the chalcopyrite ZnSiAs2(102) surface (I-42d, tetragonal) was studied in r²SCAN (remark: on (102), nearest to As and Si), where its DFT-r2SCAN reaction barrier for H2 dissociation starting from the free molecule and clean surface equals 0.273 eV, its dissociation barrier of adsorbed H2 (r2SCAN) equals 0.32 eV and its transition-state energy ETS for dissociative adsorption of H2 (r²SCAN) equals 0.27 eV.